HSE06@PBE gives Mg<sub>3</sub>SSe<sub>3</sub>Zn in Amm2, orthorhombic a computed band gap of 2.20 eV.